Computed values

- ordered Ta0.5Nb1.5Se3 [Pm], biaxially strained by +2% in the (001) plane, cell otherwise fixed: GFN1-xTB (tight binding) density of states within about 0.2 eV of the Fermi level 0.925 states/eV per atom, energy relative to the unstrained cell 6.798 meV/atom, mean in-plane stress, positive in tension 2.404 GPa
- rock-salt ScN [Fm-3m], at 20 GPa: PBE density of states within about 0.2 eV of the Fermi level 0.029 states/eV per atom